First-principles data

PBEsol on HSE06 geometries predicts that substitutional Cu in Si (charge 0, spin 1/2, about Cs symmetry, nucleus: Si with 4 Si at 2.36 to 2.37 Å, 4.46 Å from the atom with the most spin, mean of 2 alike) (remark: not the lowest state that a search found; not HSE06's ground state; a mean over unlike nuclei or directions; may be spin-contaminated; sensitive to the k-mesh; rough, as it's sensitive to the k-mesh; the isotropic part lacks core polarization) has an isotropic ²⁹Si hyperfine coupling a of -8.09 MHz and an axial ²⁹Si hyperfine coupling b (A∥ = a + 2b) of -2.44 MHz.